{"compound": "Ba4Bi2O", "space_group": "I4/mmm", "system": "electrons", "method": "HSE06+SOC", "absolute Seebeck coefficient S(T = 300 K) at doping level N = 1e+18 cm⁻³ [uV/K]": -302, "absolute Seebeck coefficient S(T = 300 K) at doping level N = 1e+19 cm⁻³ [uV/K]": -131, "absolute Seebeck coefficient S(T = 300 K) at doping level N = 1e+20 cm⁻³ [uV/K]": -43}
{"compound": "C₆H₁₂Li₂O₁₂S₂", "space_group": "P1̄, No. 2", "system": "n-type carriers", "method": "HSE06+SOC", "remark": "The electrons are so heavy that they may hop rather than move in bands, which the calculation assumes", "absolute Seebeck coefficient S(T = 300 K) at doping level N = 1e+18 cm⁻³ [uV/K]": -721, "absolute Seebeck coefficient S(T = 300 K) at doping level N = 1e+19 cm⁻³ [uV/K]": -523, "absolute Seebeck coefficient S(T = 300 K) at doping level N = 1e+20 cm⁻³ [uV/K]": -325, "absolute Seebeck coefficient S(T = 300 K) at doping level N = 1e+21 cm⁻³ [uV/K]": -125}